Computed values

Ag2SrBa2 (P4/mbm), neutral Ba-on-Sr antisite (Ba(Sr)), 30-atom cell, from the pure elements
functional: hybrid DFT (HSE06)
remark: doubtful: it includes the strain energy of another functional's geometry
defect formation enthalpy ΔH_f: 0.11 eV

BaAgBi (P4/nmm), (100) surface, 10.0 Å film
functional: r²SCAN+D3(BJ)-ATM
electron affinity χ: 2.79 eV

NbZr3C2N2 (P-6m2), Sb on the Nb site (Sb(Nb)), 1 in 4
functional: DFT (PBEsol)
energy of substitution: 6.63 eV

hexagonal GeSb4Te7
functional: rVV10
calculated energy gap between occupied and unoccupied states: 0.141 eV

ordered Sn0.4Ge0.2Si0.4 (C2/m), Al on the Ge site (Al(Ge)), 1 in 6
functional: DFT (PBEsol)
energy of substitution: 0.43 eV

Pt5S3Se6Te (P3m1), neutral S interstitial, 45-atom cell
functional: GFN1-xTB (tight binding)
electronic density of states near the Fermi level (within about 0.4 eV): 0.290 states/eV per atom

TiSrO3 (Amm2)
functional: DFT (PBEsol)
a: 3.894 Å
mass density: 5.146 g cm⁻³
mean nearest-neighbour distance: 2.074 Å
average distance d_avg from Sr to the 12 nearest atoms: 2.756 Å
experiment: TiSrO3 (Pm-3m): density = 5.123 g/cm³ (298 K)

CrHfN (P4/nmm), (100) facet, 9.3 Å film
functional: DFT-LDA
remark: doubtful: it includes the strain energy of another functional's geometry
surface energy σ: 3.58 J/m2

beta-CaB4O7, Sb on the Ca site (Sb(Ca)), 1 in 4
functional: PET-OMat-S (machine-learned potential)
energy of substitution: 6.58 eV

AlIn2As3 (P6_3mc), Zn on the In site (Zn(In)) (site 1 of 2), 1 in 16
functional: DFT-LDA
remark: doubtful: it includes the strain energy of another functional's geometry
energy of substitution: 0.40 eV

Rh3Ti4 (R-3), neutral Ti vacancy (V(Ti)) (next to 7 Rh and 1 Ti), 28-atom cell
functional: hybrid DFT (HSE06)
electronic density of states near the Fermi level (within about 0.4 eV): 0.672 states/eV per atom

Zr3MnAl3Si2 (P-62m), neutral Mn-on-Si antisite, 27-atom cell
functional: HISS
electronic density of states near the Fermi level (within about 0.4 eV): 0.294 states/eV per atom

RhNb5 (P2/m)
functional: r²SCAN+SOC
electronic density of states near the Fermi level (within about 0.4 eV): 0.815 states/eV per atom

AlTi6As2 (P31m), neutral As vacancy (V(As)), 27-atom cell
functional: HISS
electronic density of states near the Fermi level (within about 0.4 eV): 0.479 states/eV per atom

chalcopyrite CdGeAs2 (I-42d), Gd on the Cd site (Gd(Cd)), 1 in 8
functional: DFT (PBEsol)
remark: doubtful
net μ_spin per cell: 6.968 μ_B
largest local spin magnetic moment μ_spin: 6.757 μ_B

Al2Ir2La, film, in (100) orientation,, about 8 Å thick (on the ordered crystal's own axes), with Cd for the outermost Al
functional: DFT (PBEsol)
mean nearest-neighbour distance: 2.577 Å
height difference Δz between the highest and lowest atoms: 7.656 Å
substituent–host nearest-neighbor distance in the film: 2.674 Å

Pd2Cr3 (I4/mmm)
functional: MACE-MPA-0 (machine-learned potential)
remark: doubtful: it relaxed to a cell whose proportions differ from the given one's by over 8%
C44: 63.82 GPa
Poisson's ratio ν_H in the Hill approximation: 0.345
longitudinal sound velocity v_l (polycrystalline): 4.743 km s⁻¹
speed of sound (shear waves, polycrystal): 2.304 km s⁻¹
Debye temperature (elastic): 322.0 K

MoNb7 (I4/mmm), (100) facet, 9.2 Å film
functional: hybrid DFT (HSE06)
remark: doubtful: it includes the strain energy of another functional's geometry
surface energy σ: 2.34 J/m2

Nb2PdS2Se4 (C2/m)
functional: hybrid DFT (HSE06)
electronic density of states near the Fermi level (within about 0.2 eV): 0.130 states/eV per atom

Cs2GeCl5Br (I4mm), (100) facet, 11.0 Å film
functional: DFT-LDA
electron affinity χ: 4.88 eV

CaFe2Al3 (Cmcm), neutral Al vacancy (8-fold site), 24-atom cell
functional: DFT (PBEsol)
electronic density of states near the Fermi level (within about 0.4 eV): 0.741 states/eV per atom
degree of spin polarisation around E_F: -26.91 %
net μ_spin per cell: 10.9 μ_B
largest local spin magnetic moment μ_spin: 1.634 μ_B

GaTi4Ge7 (C2), neutral Ti vacancy (V(Ti)) (next to 10 Ge), 48-atom cell
functional: DFT (r2SCAN)
average displacement of first-nearest-neighbor atoms away from the defect site: -0.068 Å
largest displacement of a host atom: 0.106 Å

ordered MgSe0.5Te0.5 (R3m), (11-20) facet, 15.3 Å film
functional: DFT-LDA
remark: doubtful: it includes the strain energy of another functional's geometry
surface energy σ: 0.44 J/m2

Al5Co2 (P6_3/mmc), Ti on the Al site (Ti(Al)) (next to 6 Al and 6 Co), 1 in 20
functional: SevenNet-0 (machine-learned potential)
energy of substitution: -0.08 eV